Computed values

Calculations on RbNaSnO3 (space group C2/c) with r2SCAN shifted to the HSE06 gap yield a direct absorption edge (α = 1 μm⁻¹) of 3.91 eV, a calculated onset energy in excess of the band gap E$_{g}$ of 0.16 eV, a direct absorption edge (α = 10 μm⁻¹) of 4.90 eV, an α$_{direct}$ at λ = 589 nm of 0.00 per μm and an ideal solar conversion efficiency of a 0.5 micron thick PV cell without phonon-assisted absorption of 0.2 %.
Calculations on needle-like SrHfSe$_{3}$ with r2SCAN+rVV10 yield an electron DOS mass m$_{de}$ of 1.2 m₀, an electron effective density of states (Nc) at 300 K of 3.5e+19 per cm³, an energy of the next conduction band above the lowest one of 0.00 eV, a hole effective mass of 0.49 m₀, a m$_{dh}$* of 0.59 m₀ and a valence band effective density of states N$_{v}$ at 300 K of 1.2e+19 per cm³.